Computed values

We ran r2SCAN on r2SCAN+rVV10 geometries on a surface Mo atom (bonded to 10 Mo, and to Cl and Si of the adsorbate; 0.1 Å above the adsorbate-free surface's top heavy atom; one of 5 alike) beside reacted Si2Cl6 (split into 2 × ClSi (on Mo) and 4 × Cl (on Mo)) on pristine Mo(110) (at a coverage of 0.89/nm²) (remark: other products may be lower) and found that its Bader charge of Mo (ground state) is 0.27 e, its Bader charge of Mo (with the core hole, counting its charge) is -0.18 e and its range of the initial-state Mo 3d5/2 shifts over the like atoms (highest less lowest) is 0.13 eV.
We ran transition-state theory on r2SCAN+rVV10 on RuO4 adsorbed on a full inhibitor layer of 3-hexyne (bound by hexyne → C6H9* + ½ H2; 2.8 per nm²) on clean TiN (100) facet (1.78 nm² slab cell, gas phase at 10 Pa) (remark: not checked against measurements; its electronic state is in doubt; with estimated vibrations) and found that its log10 of the equilibrium fractional coverage by the intact molecule, ignoring reactions (250 °C) is 0.0.
We ran ωB97M-V/SMD//B3LYP-D4 with no outer waters on the aqueous conversion of [Sr(C2H3O2)(H2O)8]⁺ (capped square antiprismatic, singlet, ligand bound by 1 carboxyl O) to [Sr(C2H3O2)(H2O)6]⁺ (dodecahedral, singlet, ligand bound by 2 carboxyl O) (balanced by liquid water; ligand, in any protonation state: acetate) (remark: not checked against measurements) and found that its standard Gibbs energy change at 25 °C is -12.0 kJ/mol.
When a single Cu-for-Ru substitution 4.3 Å under the terminating Al plane of RuAl(100) is calculated with rev-vdW-DF2, the height of Cu above the clean surface's top atoms is -4.30 Å, the displacement of Cu from the lattice site is 0.00 Å, the distance from Cu to the nearest Al is 2.64 Å, the distance from Cu to the nearest Ru is 2.93 Å, the Bader charge of Cu is -0.69 e and the largest displacement of a host atom is 0.10 Å.